Calculated properties

Ru(10-10) with a terrace Cl coverage of 6.5 nm⁻², etch step *RuO2Cl + *Cl → RuO2Cl2(g) (the Ru is an adatom, and takes Cl from the terrace), periodic surface cell, 0.92 nm² in area by r2SCAN+rVV10 (remark: r2SCAN+rVV10's magnetism here may be an artefact; the saddle may be that of another motion) → Bader charge of the reacting Cl at the TS -0.45 e
heavily doped InP (F-43m) with 3.12% substitution of In by Ca ([Ca] = 6.1×10²⁰ cm⁻³), neutral dopants in a periodic supercell, lattice constants fixed at the undoped r2SCAN+rVV10 values, without SOC by TASK on r2SCAN geometries (remark: not checked against measurements) → valence-band shift ΔEv relative to the undoped crystal, aligned at the host cores 0.029 eV, unfolded spectral weight of the valence band maximum 96 %, fraction of the valence band edge state on calcium 1.6 %, host-core-aligned shift of the conduction band minimum (CBM) with doping 0.077 eV, retained spectral weight at the conduction band minimum (CBM) 92 %, calcium character of the conduction band edge 0.0 %
monoclinic HfO2 (space group P21/c), Sn on Hf's site next to Sn on Hf's site, charge -2, atom: Sn with 6 O at 1.98 to 2.14 Å, part of the defect by r2SCAN ΔSCF (remark: such values missed their lab check, which had only other elements) → Sn 3d core-level shift with respect to Sn_Hf in the 0 charge state -0.66 eV, initial-state Sn 3d binding-energy shift with respect to the Sn_Hf defect with charge 0 -0.47 eV, final-state screening term in ΔEB(Sn 3d) relative to Sn_Hf(q = 0) -0.19 eV
ruthenium oxide (space group P4₂/mnm, #136), C diffusing interstitially, highest-energy TS for 3D migration, C neighbors: 2 O by r²SCAN (remark: run without spin, though r2SCAN would give the crystal moments) → shortest C-O interatomic distance 1.29 Å, separation of the carbon atom from the closest ideal C-neighboring ruthenium lattice site 1.40 Å, C jump distance 1.05 Å
4H-carborundum, vacancy–S complex (V(Si)–S(C)), 4H polytype, charge -1, spin 1/2, on the hexagonal site of C and the quasi-cubic site of Si, about C1 symmetry, nucleus: Si with 4 C at 1.85 to 1.89 Å, 1.85 Å from the atom with the most spin by HSE06 → integrated spin magnetization in the atom's Voronoi volume 0.016 electrons, l = 0 projected spin population in the atom's PAW sphere -0.004 electrons, p-orbital spin population in the atom's PAW sphere -0.007 electrons, Nd↑ − Nd↓ in the atom's PAW sphere 0.013 electrons
solid C8H18S2Te (SMILES CC(C)(C)S[Te]SC(C)(C)C), molecular crystal, space group C2/c, 2 formula units per primitive cell by rev-vdW-DF2 (remark: this method missed its lab check on differences between like compounds; melting and decomposition are ignored; this functional's sublimation energies depend on the pseudopotentials) → log₁₀[p_vap(25 °C)/Pa] -1.8, log₁₀[p_vap(50 °C)/Pa] -0.4, log₁₀[p_vap(100 °C)/Pa] 1.8, log₁₀[p_vap(150 °C)/Pa] 3.6, sublimation point at 1 Torr 380 K
gaseous PH2(OSiMe3), name: (trimethylsiloxy)phosphine by binary-encounter-Bethe (BEB) theory on G0W0 levels//ωB97X-D3(BJ) (remark: not checked against measurements) → total cross section for ionization by electron impact at 70 eV 18.6 Å², total cross section for ionization by electron impact at 100 eV 17.9 Å², total cross section for ionization by electron impact at 200 eV 14.0 Å², total cross section for ionization by electron impact at 500 eV 8.07 Å², total cross section for ionization by electron impact at 1000 eV 4.86 Å²
sinoite (disilicon dinitride oxide), Co at the Si position, charge -1, spin 2, about C1 symmetry, nucleus: Si with 1 O at 1.63 Å and 3 N at 1.68 to 1.74 Å, 3.06 Å from the atom with the most spin by PBEsol on HSE06 geometries → integrated spin magnetization in the atom's Voronoi volume 0.017 electrons
[Ce(H₃SiO₄)₂(H₂O)₆]²⁺ in aqueous solution, dodecahedral, singlet, ligand bound by 2 O, protonated at O ×6; ligand, in any protonation state: silicate by ωB97M-V/SMD//B3LYP-D4 with no outer waters → WBO_min(Ce–O_ligand) 1.1, WBI_max(Ce–O_ligand) 1.11, smallest Wiberg bond order among the Ce–OH2 bonds 0.31, max. WBI(Ce–OH2) 0.37
amorphous multicomponent oxide with In, Ga and Zn cations in a mole ratio of 1:3:6, In atom (bonded to 5 O; 3.32 Å from the defect) at an O vacancy holding one H (charge +1; as H on metal; the missing O was bonded to 3 In and 1 Zn; nearest metals In at 2.2 Å, In at 2.5 Å, Zn at 2.5 Å, In at 2.5 Å and In at 3.0 Å) by r²SCAN (remark: not checked against measurements; a learned potential made the glass; without the cell's charged background, about 0.2 eV higher per unit of positive charge; with the core hole its sign may differ) → initial-state In 1s core-level shift (CLS) from the mean In binding energy in the defect-free film 0.01 eV, In 1s BE shift (initial state only, same atom, defective minus pristine) 0.13 eV
substitutional Nb at the Co site 4.3 Å below the Co/Si-terminated CoSi(100) surface by rev-vdW-DF2 (remark: this method missed its lab check on pure metals; the clean slab may be magnetic) → energy to replace one cobalt atom with niobium, using solid niobium and ferromagnetic solid cobalt as reservoirs 2.48 eV
gaseous ScBr3, name: scandium tribromide by binary-encounter-Bethe (BEB) theory on G0W0 levels//ωB97X-D3(BJ) (remark: not checked against measurements) → total cross section for ionization by electron impact at 12 eV 0.590 Å², total cross section for ionization by electron impact at 15 eV 3.76 Å², total cross section for ionization by electron impact at 20 eV 8.03 Å², total cross section for ionization by electron impact at 30 eV 12.9 Å², total cross section for ionization by electron impact at 50 eV 16.0 Å², total cross section for ionization by electron impact at 70 eV 16.1 Å²